Simulation summary

Compound & System & Functional & Remark & Result \\
\hline
the reaction CH3CH2CH2CH2* → CH3CH2CH2CH* + H* on Ru(10-15) & - & r²SCAN+rVV10//rev-vdW-DF2 & not checked against measurements & ΔE of reaction with adsorbates at infinite separation -0.22 eV \\
Mo(110) with 0.9 Cl/nm² on the terrace & etch step *Mo + *Cl → MoCl(g) (the Mo is an adatom, and takes Cl from the terrace), 1.12 nm² slab cell & RPBE//r²SCAN+rVV10 & not checked against measurements & reaction energy to the adsorbed products, before desorption 0.53 eV \\